Within SevenNet-0 (machine-learned potential), the gallium tantalum oxide GaTaO4 [Pnc2] is found to have a formation enthalpy of -2.44 eV atom⁻¹.
Within DFT (r2SCAN), Ti8In [I4/mmm] is found to have a formation enthalpy of -0.07 eV atom⁻¹.
Within MACE-MPA-0 (machine-learned potential), the barium indium telluride BaIn2Te4 [P4/nbm] is found to have a formation enthalpy of -0.81 eV atom⁻¹.
Within hybrid DFT (HSE06), Pb3SeTe2 [C2/c] (remark: doubtful: it includes the strain energy of another functional's geometry) is found to have a formation enthalpy of -0.50 eV atom⁻¹.
Within DFT (r2SCAN), La2Zn2AsSbO2 [P4mm] is found to have a formation enthalpy of -2.01 eV atom⁻¹.
Within WC, Be4Si4SbNAs6 [P1] (remark: doubtful: it includes the strain energy of another functional's geometry) is found to have a formation enthalpy of -0.15 eV atom⁻¹.
Within r²SCAN+D3(BJ)-ATM+SOC, CaMgSbI [R-3m] is found to have a formation enthalpy of -1.33 eV atom⁻¹.
BaMg3Ga2 intermetallic [C2/m] was studied in r²SCAN+SOC (remark: doubtful: it includes the strain energy of another functional's geometry), where its formation enthalpy equals -0.32 eV atom⁻¹.